Calculated properties

## AuSn in P4/mmm, tetragonal, (110) slab, 4.9 Å thick
WC results
remark: doubtful: it includes the strain energy of another functional's geometry
surface energy: 0.52 J/m²

## P$_2$WO$_8$ in P-3m1, trigonal, nanosheet, thickness 1 layer
rVV10 results
ionization potential: 9.66 eV

## InAlNSb in P3m1, trigonal, (11-20) slab, 3.9 Å thick
HSE06 results
remark: doubtful: this k-mesh is coarse for a metal
electron affinity: 3.26 eV

## LiAgGa$_2$S$_4$ in I-4, tetragonal
PET-OMAD-S+D3(BJ) (machine-learned potential) results
elastic constant C44: 28.33 GPa
highest zone-centre vibration of the computed cell: 406.3 cm⁻¹
Poisson's ratio (Hill average): 0.345
longitudinal speed of sound in a polycrystal: 4.672 km/s
transverse speed of sound in a polycrystal: 2.270 km/s
elastic Debye temperature: 281.8 K

## K2BaTa3O9 in P-3m1, Nb substituting for Ta (site 2 of 2), 1 in 6
LAK results
density of states within about 0.4 eV of the Fermi level: 0.147 states/eV per atom

## Sn2S3Se in C2, Sb substituting for S (site 2 of 2), 1 in 18
PBEsol results
substitution energy: 1.31 eV

## KCu$_2$NbSe$_4$ in Pm, monoclinic, substitutional Cd on the Cu site (site 2 of 2), site fraction 1/8
mBEEF results
net spin moment of the cell: 1 μB
largest spin moment on one atom: 0.630 μB

## ordered Sn$_{0.4}$Si$_{0.6}$ in I-4m2, tetragonal
r2SCAN+rVV10 results
formation energy: 0.15 eV per atom

## Ba3Pd7In2 in C2/m
PET-MAD-S 1.6 (machine-learned potential) results
remark: without LO-TO splitting
highest zone-center phonon frequency: 195 cm⁻¹

## Hf2TaAu in P4/mmm, (110) surface, 9.5 Å film
HSE06 results
work function: 4.17 eV

## PbF$_3$ in Fm-3m, cubic, (001) slab, 4.5 Å thick
LDA results
calculated band gap: 3.07 eV

## Cd$_2$Zn$_2$Hg$_2$S$_5$Te in P1, triclinic
PBEsol results
volume: 24.3 Å³ per atom